Calculations on Mg3La3Cu3As5P [P31m] with DFT-PBEsol yield an E_f of -0.85 eV per atom.